Calculated properties

Task: estimate the HSE06 ΔSCF on r2SCAN+rVV10 geometries result for a C atom (in C6H16NSi; bonded to 3 H and C; one of 4 alike) of reacted SiH3(NiPr2) (split into C6H16NSi (on O) and H (on Si)) on amorphous SiO₂ after drying, with 1.4 free OH/nm² and exposed, strained Si centers (adsorption density 0.69 nm⁻²) (remark: not checked against measurements; one small patch, and a learned potential made the glass; the surface is metastable, as it has a lower form; other products may be lower).
Answer: C 1s CLS vs. the C site with 3 H and one C as bonded neighbors in gas-phase SiH₃(NiPr₂) -0.15 eV